Computed values

r²SCAN+rVV10 on rescaled rev-vdW-DF2 geometries gives migration of the B atom deeper into Pt at its (111) surface (θ_B = 2.1 atoms/nm², lowest surface minimum → lowest subsurface minimum ≤ 2.15 Å deep) (remark: not checked against measurements) an overall barrier (without zero-point energy) of 0.00 eV. transition-state theory on ωB97M(2)//PBE0-D3(BJ) gives the gas-phase reaction SiH3(NEtMe) → SiH3(NHMe) + C2H4 (remark: not checked against measurements) a log10 of the high-pressure rate constant in s⁻¹ (200 °C) of -19.0, a log10 of the high-pressure rate constant in s⁻¹ (300 °C) of -13.3 and a log10 of the high-pressure rate constant in s⁻¹ (400 °C) of -9.4. optB88-vdW//r²SCAN+rVV10 predicts that the reaction CH3O3S* + H2 → MeSO3H + H* at a full inhibitor layer of methanesulfonic acid (bound by MeSO3H + OH* → CH3SO3* + H2O; 3.4 per nm²) on a-SiO₂ (4.1 OH/nm²) (slab cell with a surface area of 1.45 nm²) (remark: r2SCAN+rVV10 missed its lab check on layers' densities and losses; one patch of a glass that a learned potential made; the slab has a lower form) has an activation barrier (from the adsorbed state) of 1.85 eV, a transition-state energy (relative to the separated reactants) of 1.69 eV, a reaction energy (from the separated reactants to the adsorbed products) of 0.53 eV, a reaction energy (from the separated reactants to the separated products) of 1.34 eV and a desorption energy of the gaseous product of 0.82 eV. PBEsol on HSE06 geometries gives Ni on the In site (Ni_In) in bixbyite In₂O₃ (Ia3̄, cubic) (charge 0, spin 1/2, on the In site with 6 O at a mean 2.18 Å, about Ci symmetry, nucleus: Ni with 6 O at 1.96 to 2.18 Å, part of the defect and with the most spin) (remark: transition-metal guests' couplings missed their lab check; much of the isotropic part may be the PAW potential's error; the orbital term is left out, and may be large) an isotropic ⁶¹Ni hyperfine coupling a of 23.1 MHz. LAK on r²SCAN geometries gives Sb-doped InGaZnO₄ (R3m, 11.1% of In sites substituted, 1.4×10²¹ cm⁻³) (Ga and Zn ordered into separate layers, periodic impurities in the neutral charge state, lattice vectors from r2SCAN before doping, SOC off) (remark: not checked against measurements; the conduction band edge is ill-defined) a shift on doping of the lowest level into which the conduction band edge splits of -0.800 eV, a spectral weight of the lowest level into which the conduction band edge splits of 55 %, a shift on doping of the second-lowest level into which the conduction band edge splits of 0.759 eV and a spectral weight of the second-lowest level into which the conduction band edge splits of 43 %. r²SCAN+rVV10 predicts that the reaction Si-O + H2O → Si-OH + H-O of one molecule with one Si-O bond in amorphous SiOₓ with x = 1.5 (modelled as Si44O66) (at one 1.65 Å bond picked for a low transition state, with the attacked Si bonded to 3 O and 1 Si, and the leaving O to 2 Si at an angle of 121° to the bond, before the molecule comes) (remark: the glass is a bond-switching model) has a Bader charge of the attacked Si of 2.49 e and a Bader charge of the leaving O of -1.63 e. r²SCAN+rVV10 gives a C atom (in CHO; bonded to H and O, and to Co of the surface) of reacted HCOOH (split into OH (on Si) and CHO (on Co and Si)) on bare CoSi2(111), ending in a Si-Co-Si trilayer (coverage 0.91 per nm²) (remark: other products may be lower) a bond length C-H of 1.09 Å, a bond length C-O of 1.31 Å, a bond length C-Co (to the surface) of 1.84 Å and a height above the adsorbate-free surface's top heavy atom of 1.3 Å. HSE06 predicts that self-trapped holes (a peroxide at charge +2) in amorphous In-Ga oxide (In:Ga = 1:1) (on atoms within a few Å of an O site at the top of the valence band, originally bonded to Ga at 1.85 Å, In at 2.06 Å, In at 2.16 Å, Fermi level at the conduction band minimum, against the perfect film) (remark: a learned potential made the glass; not checked against measurements, and a related check on crystals missed; a single hole may be bound too weakly; one site in one model) has a formation energy (charge +1) of 2.01 eV.